First-principles data

Q: What does RPBE ΔSCF on r²SCAN+rVV10 geometries give for an Al atom (in AlCl2; bonded to 2 Cl, and to 3 Rh of the surface) of the adsorbed product of the step AlCl3 → AlCl2* + Cl* on bare Rh(111) slab (coverage 1.01 per nm²) (remark: not checked against measurements; the product may have lower forms)?
A: The core-level Al 2p3/2 binding-energy shift (relative to Al bonded to 3 Cl in gaseous AlCl3, after adding the adsorbate-free surface's work function) is -4.40 eV.

Q: What does r²SCAN+rVV10 give for polar orthorhombic (Pca21) Hf0.5Zr0.5O2 with Dy on 12.5% of the cation sites and compensating vacancies on 3.12% of the O sites (stress-free, one quasi-random Hf14Zr14Dy4O62 cell, single domain, axis 1 the long one and 3 along the polarization as counted from fluorite) (remark: not checked against measurements)?
A: The elastic constant C11 is 336 GPa, the elastic constant C22 is 380 GPa, the elastic constant C33 is 384 GPa, the elastic constant C23 is 133 GPa, the elastic constant C13 is 118 GPa and the elastic constant C12 is 147 GPa.